{"formula": "clean a-InGaZnO4 slab", "case": "surface Ga atom (bonded to 4 O, and to N of the adsorbate; 1.9 Å below the adsorbate-free surface's top heavy atom) beside intact adsorbed SiH(NMe2)3, surface coverage 0.86 nm⁻²", "xc": "r²SCAN+rVV10", "remark": "one small patch, and a learned potential made the glass; at best metastable, as a reacted form is lower; a bond of the surface opens", "d_min(Ga–O) [Å]": 1.81, "longest Ga–O bond length [Å]": 2.22, "distance from surface Ga to the bonded N atom of the adsorbate [Å]": 1.97}
{"formula": "fluorinated β-Ga2O3(010), with 2.9 terminal F and 8.7 bridging F per nm²", "case": "surface Ga atom (bonded to 2 O and 3 F; 1.2 Å below the surface's top heavy atom; one of 4 alike)", "xc": "r²SCAN+rVV10", "remark": "the surface is metastable, as it has a lower form", "d_min(Ga–O) [Å]": 1.85, "longest Ga–O bond length [Å]": 1.87, "d_min(Ga–F) [Å]": 1.93, "longest Ga–F bond length [Å]": 1.98}